Computed values

Sc3RhInGa2Ge2 in Amm2 by r2SCAN -> color coordinate L* 75, a* 1, b* value -4, colour coordinate C* (CIELAB) 4
Ba2Cu4Sb3As in P-4m2 by r2SCAN -> color coordinate L* 66, a* -1, b* value -12, colour coordinate C* (CIELAB) 12
ScAgZn11 in C2/m by r2SCAN -> color coordinate L* 82, a* 2, b* value -4, colour coordinate C* (CIELAB) 5
SrAg2Ge2 in I4/mmm by r2SCAN -> color coordinate L* 68, a* -3, b* value -7, colour coordinate C* (CIELAB) 7
Sr2Pt4In3Ge in P-4m2 by r2SCAN -> color coordinate L* 83, a* 0.00, b* value 11, colour coordinate C* (CIELAB) 11
NbVRh2 in P4/mmm by r2SCAN -> color coordinate L* 82, a* 1, b* value -2, colour coordinate C* (CIELAB) 2
Pr9Ga4 in I4/m by r2SCAN -> color coordinate L* 80, a* 0.00, b* value 0.00, colour coordinate C* (CIELAB) 0.00
Sc2ZrIr3 in P4/mmm by r2SCAN -> color coordinate L* 76, a* 3, b* value 12, colour coordinate C* (CIELAB) 12
YbYAgS3 in C2/m by r2SCAN -> color coordinate L* 54, a* 0.00, b* value -6, colour coordinate C* (CIELAB) 6
LaAu2 in P6/mmm by r2SCAN -> color coordinate L* 77, a* 6, b* value 6, colour coordinate C* (CIELAB) 8
ScRuGe in P-62m by r2SCAN -> color coordinate L* 75, a* 5, b* value -1, colour coordinate C* (CIELAB) 5
V4AuGaC2 in P-6m2 by r2SCAN -> color coordinate L* 79, a* 2, b* value 4, colour coordinate C* (CIELAB) 4
La2Ni3PtAs4 in P-4m2 by r2SCAN -> color coordinate L* 73, a* 0.00, b* value 2, colour coordinate C* (CIELAB) 2
CaRuIrAs2 in I-4m2 by r2SCAN -> color coordinate L* 73, a* 3, b* value 1, colour coordinate C* (CIELAB) 3
Y2Ni4Ge3Si in P-4m2 by r2SCAN -> color coordinate L* 72, a* 6, b* value 3, colour coordinate C* (CIELAB) 7
ScCu2Zn2Ga2 in C2/m by r2SCAN -> color coordinate L* 80, a* 2, b* value 3, colour coordinate C* (CIELAB) 3
Sr2Au4Sn3Bi in P-4m2 by r2SCAN -> color coordinate L* 78, a* 0.00, b* value 4, colour coordinate C* (CIELAB) 4
Mg2Cu5Zn5 in Pmmm by r2SCAN -> color coordinate L* 90, a* -5, b* value 12, colour coordinate C* (CIELAB) 13
SrCu8As4 in I4/m by r2SCAN -> color coordinate L* 73, a* -3, b* value 0.00, colour coordinate C* (CIELAB) 3
TaPt9Sn2 in P4/mmm by r2SCAN -> color coordinate L* 81, a* -1, b* value 0.00, colour coordinate C* (CIELAB) 1
CaTiTaIr2 in I-4m2 by r2SCAN -> color coordinate L* 71, a* 1, b* value 0.00, colour coordinate C* (CIELAB) 1
La2Ni4InSb3 in P-4m2 by r2SCAN -> color coordinate L* 73, a* 0.00, b* value 7, colour coordinate C* (CIELAB) 7
WPt9Ga2 in P4/mmm by r2SCAN -> color coordinate L* 83, a* -1, b* value 0.00, colour coordinate C* (CIELAB) 1
CaAu2In in Fm-3m by r2SCAN -> color coordinate L* 94, a* 0.00, b* value 5, colour coordinate C* (CIELAB) 5